{"compound": "B2 NiSi", "space_group": "Pm-3m", "system": "(100) surface, ending in half a plane of Ni over Si", "method": "DFT-r2SCAN", "specific surface energy [J/m^2]": 0.41}